DFT results

Q: What does r2SCAN+rVV10 give for a Ti atom (in Cl3Ti; bonded to 3 Cl, and to 2 O of the surface) of the adsorbed product of the step O-H* + TiCl4 → O-TiCl3* + HCl on hydroxylated anatase TiO₂(001) at a terminal OH coverage of 4.7 nm⁻² (surface coverage 0.78 nm⁻²) (remark: the real surface's full reconstruction is left out; the product may have lower forms)?
A: The shortest bond length Ti-Cl is 2.19 Å, the longest bond length Ti-Cl is 2.34 Å, the shortest bond length Ti-O (to the surface) is 1.81 Å, the longest bond length Ti-O (to the surface) is 1.98 Å and the height above the adsorbate-free surface's top heavy atom is 0.9 Å.